Computed values

Task: estimate the r²SCAN result for hexagonal AsPtTb (P63mc) (remark: 4f moments left out).
Answer: net magnetic moment 0.0 μB/atom

Task: estimate the r²SCAN result for CsKCoO3 (Ama2).
Answer: density 3.87 g/cm³, energy above competing phases 28 meV/atom and cohesive energy 3.92 eV/atom